Calculated properties

* amorphous In-Ga-Zn oxide (In:Ga:Zn = 5:1:3), Zn atom (bonded to 4 O; 3.96 Å from the defect) at an O vacancy (charge 0; the missing O was bonded to 4 In; nearest metals In at 1.8 Å, In at 1.9 Å, In at 1.9 Å, In at 3.6 Å and In at 3.7 Å): LAK on r2SCAN geometries (remark: such values missed their lab check; a learned potential made the glass) C_Q(⁶⁷Zn) 18.8 MHz